Calculated properties

TASK predicts that H interstitial near the a-SiO$_{2}$/β-Ga$_{2}$O$_{3}$(010) interface (0.0 Å into the β-Ga2O3 from interface 2, bonded to 1 O at charge +1, bonded to 1 Ga at charge -1) (remark: one site in one model; the same calculation in HSE06 missed its lab check) has a (+1/-1) charge-state transition level above the valence-band edge of β-Ga$_{2}$O$_{3}$ of 3.59 eV.